Computed values

formula, symmetry, system, theory, result
NiIr₂Cu₂₁ intermetallic, P2/m, -, EV93, density of electronic states g(E) within roughly 0.4 eV on either side of the Fermi level 0.520 states/eV per atom
Gd₂Cu₂S₅ (gadolinium copper sulfide), P4₂/m, -, r2SCAN meta-GGA, C13 50.30 GPa; C33 165.3 GPa; C44 0.86 GPa; max. atomic spin moment ms 6.983 μB; Poisson's ratio (Voigt–Reuss–Hill average) 0.429
wurtzite-stannite copper zinc germanium selenide, -, (100)-plane biaxial strain: +0.8%, vdW-DF2, E_strain 0.829 meV/atom; avg. in-plane stress (+ = tension) 0.688 GPa
Ge₂As₂Te₅, P3̄m1, "uniaxial [0001] strain of +1.5%, laterally clamped", HSE06 hybrid DFT, calculated energy gap 0.6 eV
CB₄Cl₆O, R3m, under an applied pressure of 1.5 GPa, HSE06+D3, calculated smallest valence-to-conduction band gap at the same k-point 5.372 eV
MoVSiC₃, P3m1, -, SCAN, ΔHf 0.2 eV per atom
SrLaAgSe3, C2/m, -0.75% biaxial strain in the (010) plane, PET-OMAD-S (machine-learned potential), E_strain 0.469 meV/atom; avg. in-plane stress (+ = tension) -0.379 GPa
WAl8, I4/mmm, +1% biaxial strain in the (001) plane, r2SCAN meta-GGA, relative change in the (001) interplanar spacing -0.963 %